Computed values

2H-SiC(10-10) slab, H-capped slab of thickness 13.3 Å by r2SCAN+D4 → electron affinity 2.1 eV
Ta2Mo2O11 (R-3m, No. 166), nanosheet, 2 layers thick by GGA-PBE → electron affinity 6.0 eV
LaNO4(110) slab (I41/amd, No. 141), slab thickness = 7.5 Å by GGA-PBE → electron affinity 3.0 eV
InGa2As3 (Cmc21), (010) surface, 3.5 Å film by GGA-PBEsol → electron affinity 3.6 eV
TiSnSe4(110) slab (Imma, No. 74), slab thickness = 7.8 Å by GGA-PBE → electron affinity 5.4 eV
chalcopyrite CdGeAs2(110) slab, slab thickness = 4.2 Å by HSE06+D3(BJ) → electron affinity 4.2 eV
KYS2 (R-3m), (11-20) surface, 6.1 Å film by GGA-PBE → electron affinity 2.5 eV
In4TeS3, nanosheet by HSE (remark: doubtful) → electron affinity 4.0 eV
Sb4Se3Te3 (Cm, No. 8), nanosheet, 1-layer slab by PBE+D3(BJ) (remark: doubtful) → electron affinity 4.2 eV
SrSO3(010) slab (P21/m, No. 11), slab thickness = 15.7 Å by vdW-DF2 → electron affinity 2.4 eV
GeHfO4(10-10) slab (P63mc, No. 186), slab thickness = 5.2 Å by SCAN → electron affinity 4.4 eV
In5PAsSb3(11-20) slab (R3m, No. 160), slab thickness = 6.7 Å by PBEsol+D3(BJ) → electron affinity 4.4 eV
MoO3-II (P21/m), sheet, 1 layer by r2SCAN+rVV10 → electron affinity 6.6 eV [experiment: MoO3 (Pnma): electron affinity 6.4 eV]
Sc2GaAl3N6(100) slab (C2/m, No. 12), slab thickness = 13.6 Å by r²SCAN → electron affinity 2.7 eV
CdGeN2(11-20) slab (P3m1, No. 156), slab thickness = 9.8 Å by GGA-PBEsol → electron affinity 4.9 eV
CdBrI (P3m1), sheet, 4 layers by PBE+D3(BJ) (remark: doubtful) → electron affinity 4.9 eV